Calculated properties

With r²SCAN+rVV10, we obtain for C7H8N6O2S (space group P-1) an elastic constant (C11) of 23.1 GPa, an elastic constant (C12) of 13.8 GPa, an elastic constant (C13) of 17.6 GPa, an elastic constant (C22) of 22.8 GPa, an elastic constant (C23) of 15.7 GPa and an elastic constant (C33) of 40.4 GPa.

With r2SCAN, we obtain for CeRh₃B₂ (space group #191) an electrons per atom (filled shells, B 2p) of 2.3 and a band centre from the Fermi level (filled shells, B 2p) of -4.30 eV.